Simulation summary

| compound | method | Sn-Si distance (new bond in the first product) [Å] | Sn-Si Mayer bond order (new bond in the first product) | Hirshfeld charge on the Sn in the first product [e] | Si-Cl distance (new bond in the second product) [Å] | Si-Cl Mayer bond order (new bond in the second product) | Hirshfeld charge on the Si in the second product [e] |
|---|---|---|---|---|---|---|---|
| the gas-phase silylation SnCl2 + Si2H6 → Sn(SiH3)Cl + SiH3Cl | ωB97X-D3(BJ) | 2.61 | 0.94 | 0.34 | 2.05 | 1.13 | 0.34 |